formula	symmetry	case	theory	remark	¹⁴N isotropic hyperfine coupling constant [MHz]	¹⁴N anisotropic hyperfine constant b (A∥ = a + 2b) [MHz]	¹⁴N NQCC [MHz]	site spin magnetisation (Voronoi-cell integration) [electrons]
wurtzite AlN	P6$_3$mc	$\mathrm{As_{Al}}$, charge +1, spin 1/2, about Cs symmetry, nucleus: N with 1 As at 1.92 Å and 3 Al at 1.93 to 1.95 Å, 3.19 Å from the atom with the most spin	PBEsol on HSE06 geometries	this charge is never the stable one	32.6	3.97	2.44	0.082
β-Si$_3$N$_4$	-	($\mathrm{O_{N}}$–$\mathrm{Vac_{N}}$) defect complex, charge +1, spin 1/2, on the N site with 3 Si at a mean 1.73 Å and the N site with 3 Si at a mean 1.74 Å, about Cs symmetry, nucleus: N with 3 Si at 1.75 to 1.77 Å, 3.89 Å from the atom with the most spin	PBEsol on HSE06 geometries	this charge is never the stable one	3.15	0.31	-2.37	0.004